Computed values

crystal & case & method & remark & result \\
\hline
m-hafnium oxide & defect pair of F on the O site and interstitial N ($\mathrm{F_{O}}$–$\mathrm{N_{i}}$), ground-state configuration in each charge state & r2SCAN & the pair may not be bound; not checked against measurements & relaxation volume in charge state +3 with the Fermi level at the valence band maximum 5.7 Å3; relaxation volume in charge state +3 with the Fermi level at the conduction band minimum 8.3 Å3 \\
reaction Ru(C6H6)(chd)(g) + SiCl4(g) + H2(g) → RuSi(s) + 2 C6H6(g) + 4 HCl(g) & chd: 1,3-cyclohexadiene & rev-vdW-DF2 & this method missed its lab check, putting depositions too far uphill & reaction energy (electronic) 0.73 eV; reaction free energy at 200 °C with each gas at 1 bar -1.60 eV; reaction free energy at 300 °C with each gas at 1 bar -2.04 eV; reaction free energy at 400 °C with each gas at 1 bar -2.47 eV \\
an interstitial O2 molecule in amorphous In-Ga-Zn oxide (In:Ga:Zn = 1:3:6) & charge -1, as a superoxide ion, with O bonded to Zn at 2.26 Å, In at 2.43 Å, and O bonded to Zn at 2.07 Å & r2SCAN & a learned potential made the glass & oxygen–oxygen bond length 1.339 Å; maximum harmonic wavenumber ν̃_max of the defect atoms, host held fixed 1074 cm-1; avg. Bader charge per atom of that O -0.43 e \\
a shorted capacitor of tetragonal (P42/nmc) Hf0.5Zr0.5O2 (100) between Ti-ended TiN(111) electrodes & 8 cation planes thick, ordered alloy, clamped to the polar phase's lattice, pseudocubic indices, fourfold axis in the plane along the polar phase's long axis, rock-salt TiN strained to fit the film, abrupt single-domain model, at the wider of its two interfaces & r²SCAN+rVV10 & not checked against measurements & areal number density of film Hf to electrode Ti contacts 12.6 per nm²; shortest contact distance between film Hf and electrode Ti atoms 2.89 Å; avg. contact length, film Hf to electrode Ti 3.30 Å \\